Computed values

When the reaction [C2H5O]* + HfCp(NMe2)3 → NMe2* + [C2H5O]Hf(C5H5)(NMe2)2 (HfCp(NMe2)3 = (cyclopentadienyl)tris(dimethylamido)hafnium) at a full inhibitor layer of ethanol (bound by EtOH → C2H5O* + ½ H2; 4.7 per nm²) on clean (111) surface of copper (1.48 nm² supercell) is calculated with rev-vdW-DF2//r2SCAN+rVV10 (remark: not checked against measurements), the final-state energy with products adsorbed, relative to reactants at infinite separation is 0.15 eV. We ran rev-vdW-DF2//r2SCAN+rVV10 on the reaction O-H* + SiH3(nBu) → O-SiH2(nBu)* + H2 (SiH3(nBu) = butylsilane) on amorphous SiO$_{2}$ with a methylated surface, used as a model of SiOCH, having 2.8 Si-CH$_{3}$ and 1.4 OH per square nanometer (1.45 nm² supercell) (remark: not checked against measurements; one patch of a glass that a learned potential made; the slab may have a lower form) and found that its final-state energy with products adsorbed, relative to reactants at infinite separation is -1.32 eV, its reaction energy between isolated reactants and isolated products is -1.26 eV and its energy cost of desorbing the volatile by-product is 0.06 eV. We ran optB88-vdW//rev-vdW-DF2 on the decomposition of adsorbed CNH$_{2}$ to adsorbed CNH and adsorbed H on silicon-terminated HfSi(210) (indexed with b < c < a) (remark: not checked against measurements) and found that its reaction energy at infinite separation of the adsorbed species is 0.17 eV. We ran optB88-vdW//rev-vdW-DF2 on Co(CO)$_{3}$(NO)(ads) → Co(CO)$_{3}$(ads) + NO(ads) on CoSi$_{2}$(111) with Si termination (remark: this method puts whole depositions too far uphill) and found that its reaction energy at infinite separation of the adsorbed species is -1.27 eV. When the reaction HfCp2Cl2 → C10H9Cl2Hf* + H* (by C-H scission; HfCp2Cl2 = dichlorobis(cyclopentadienyl)hafnium) on clean (110) surface of molybdenum (1.12 nm² supercell) is calculated with RPBE//r2SCAN+rVV10 (remark: not checked against measurements), the reaction energy from the separated reactants to the adsorbed products, with the surface annealed is -1.48 eV. We ran optB88-vdW//rev-vdW-DF2 on the reaction Rh(MeCp)(chd)* → Rh(cyclo[C(CH2)CHCHCHCH])(chd)* + H* on Rh(111) (chd: 1,3-cyclohexadiene) (remark: this method puts whole depositions too far uphill) and found that its reaction energy at infinite separation of the adsorbed species is -2.16 eV. When CH$_{2}$C(O)O(ads) → CHC(O)O(ads) + H(ads) on the Ir(111) surface is calculated with optB88-vdW//rev-vdW-DF2 (remark: not checked against measurements), the reaction energy at infinite separation of the adsorbed species is 0.16 eV. We ran r2SCAN+rVV10//rev-vdW-DF2 on the fragmentation of surface-bound Ru(acac)(CO) into Ru(CO) and acac adsorbates on ruthenium (0001) (acac: acetylacetonate) (remark: this method puts whole depositions too far uphill) and found that its reaction energy at infinite separation of the adsorbed species is 0.09 eV. We ran HSE06-D3(BJ)//r2SCAN+rVV10 on the reaction Mo(CO)6 → Mo(CO)5* + CO at a full inhibitor layer of ethanol (bound by EtOH + OH* → C2H5O* + H2O; 5.4 per nm²), less one molecule per cell, on amorphous Al$_{2}$O$_{3}$ with 7.2 OH/nm² (1.11 nm² supercell) (remark: not checked against measurements; one patch of a glass that a learned potential made; the slab has a lower form) and found that its final-state energy with products adsorbed, relative to reactants at infinite separation is 2.05 eV. We ran RPBE//r2SCAN+rVV10 on the reaction GaCl3(g) → GaCl2* + Cl* (dissociative adsorption) at two neighbouring atoms of a step's edge (bare Si and bare Si) on otherwise H-covered Si(001)-2×1 with unrebonded SB steps (4.73 nm² cell) (remark: not checked against measurements) and found that its energy of the product relative to the separated reactants is -1.83 eV. We ran rev-vdW-DF2 on the reaction CH3F* → CH3* + F* on Si-terminated C49-TiSi2(021) (axes a < c < b) (remark: not checked against measurements) and found that its reaction energy at infinite separation of the adsorbed species is -2.49 eV. We ran rev-vdW-DF2 on cyclo[CH(SiCl$_{2}$)CHCHCHCH]* → cyclo[CH(SiCl)CHCHCHCH]* + Cl* on Si-terminated RhSi(011) (MnP type, b < a < c) (remark: not checked against measurements) and found that its reaction energy at infinite separation of the adsorbed species is 0.11 eV. When hydrogen transfer from adsorbed CH$_{3}$C(CH$_{3}$)CH$_{3}$ to the N-terminated ε-TaN(10$\bar{1}$1) surface to form adsorbed CH$_{3}$C(CH$_{2}$)CH$_{3}$ is calculated with r2SCAN+rVV10//rev-vdW-DF2 (remark: not checked against measurements), the reaction energy at infinite separation of the adsorbed species is -1.29 eV. We ran r2SCAN+rVV10 on the reaction MoCl5 → MoCl4* + Cl* at a full inhibitor layer of pentanenitrile (bound by BuCN → C5H8N* + ½ H2; 2.7 per nm²), less one molecule per cell, on clean (110) surface of tungsten (1.48 nm² supercell) (remark: not checked against measurements; other bonds change too) and found that its final-state energy with products adsorbed, relative to reactants at infinite separation is -6.18 eV. When the reaction O-H* + Hf(NMe2)4 → O-Hf(NMe2)3* + HNMe2 (Hf(NMe2)4 = tetrakis(dimethylamido)hafnium) at a full inhibitor layer of ethanol (bound by EtOH + OH* → C2H5O* + H2O; 5.9 per nm²), less one molecule per cell, on amorphous HfO2 with 6.7 OH per nm² (1.19 nm² cell) is calculated with rev-vdW-DF2//r2SCAN+rVV10 (remark: not checked against measurements; one patch of a glass that a learned potential made), the final-state energy with products adsorbed, relative to reactants at infinite separation is 0.10 eV. We ran rev-vdW-DF2 on the reaction Al(C2H5)2(MeCp)* → Al(C2H5)(MeCp)* + C2H5* on Al/Sc-terminated Al3Sc(111) (remark: this method puts whole depositions too far uphill) and found that its reaction energy at infinite separation of the adsorbed species is -0.09 eV. We ran r2SCAN+rVV10//rev-vdW-DF2 on the reaction cyclo[C(CH2CH3)CH2CH2CH2CH]* → cyclo[C(CH2CH3)CH2CH2CHCH]* + H* on Al-terminated RuAl(100) (remark: not checked against measurements) and found that its reaction energy at infinite separation of the adsorbed species is 0.20 eV. When the reaction O-H* + HfCl4 → O-HfCl3* + HCl at a full inhibitor layer of aniline (bound by aniline + OH* → C6H6N* + H2O; 3.6 per nm²) on (0001) surface of wurtzite CoO bearing 5.7 bridging OH groups per square nanometre, representing cobalt native oxide (1.40 nm² supercell) is calculated with r2SCAN+rVV10 (remark: not checked against measurements), the reaction energy between isolated reactants and isolated products is -1.37 eV. When the reaction acac* + O* → CH3C(O)CHC(CH2)O* + OH* on Pt(111) (acac: acetylacetonate) is calculated with r2SCAN+rVV10//rev-vdW-DF2 (remark: not checked against measurements), the reaction energy at infinite separation of the adsorbed species is -0.30 eV. We ran optB88-vdW//rev-vdW-DF2 on Ti(NH$_{2}$)F$_{2}$(ad) → Ti(HF)(NH)F(ad) on TiN(100) (N/Ti-terminated) (remark: this method puts whole depositions too far uphill) and found that its reaction energy at infinite separation of the adsorbed species is 2.20 eV. When splitting of AlH(CH$_{3}$)$_{2}$Cl* into AlH(CH$_{3}$)Cl* + CH$_{3}$* on the mixed aluminum/rhodium-terminated RhAl(110) surface is calculated with optB88-vdW//rev-vdW-DF2 (remark: this method puts whole depositions too far uphill; a bond is so stretched that an adsorbate may be little more than its pieces), the reaction energy at infinite separation of the adsorbed species is -0.17 eV. When the bond-breaking step that turns adsorbed HN(CH$_{3}$)$_{2}$ into adsorbed N(CH$_{3}$)$_{2}$ plus hydrogen adatom on Al/Co-terminated CoAl(110) is calculated with optB88-vdW//rev-vdW-DF2 (remark: not checked against measurements), the reaction energy at infinite separation of the adsorbed species is -0.29 eV. When the reaction Mo((CH3)3CN)2(N(CH3)2)N* → Mo((CH3)3CN)2(N(CH3)2)* + N* on Mo/N-terminated β-Mo2N(001) is calculated with RPBE//rev-vdW-DF2 (remark: this method puts whole depositions too far uphill; the program warned about an electronic state), the reaction energy at infinite separation of the adsorbed species is -0.18 eV. We ran rev-vdW-DF2 on the reaction COOH* → CO2* + H* on Si-terminated tetragonal WSi2(112) (remark: not checked against measurements) and found that its reaction energy at infinite separation of the adsorbed species is -0.87 eV.